Calculations on vanadium (V, which isn't a vacancy) on Ti's site in tetragonal PbTiO3 (P4mm) with DFT-HSE06 yield a V–O nearest-neighbour bond length for charge +1 of 1.61 Å, a V dopant offset from the lattice site at q = +1 of 0.04 Å, a V–O nearest-neighbour bond length for charge 0 of 1.64 Å, a V dopant offset from the lattice site at q = 0 of 0.02 Å, a V–O nearest-neighbour bond length for charge -1 of 1.82 Å and a V dopant offset from the lattice site at q = -1 of 0.00 Å.
With DFT-HSE06, we obtain for vanadium on the gallium site in α-Ga2O3 a V–O nearest-neighbour bond length for charge +2 of 1.73 Å, a V dopant offset from the lattice site at q = +2 of 0.00 Å, a V–O nearest-neighbour bond length for charge +1 of 1.76 Å, a V dopant offset from the lattice site at q = +1 of 0.06 Å, a V–O nearest-neighbour bond length for charge 0 of 1.96 Å and a V dopant offset from the lattice site at q = 0 of 0.04 Å.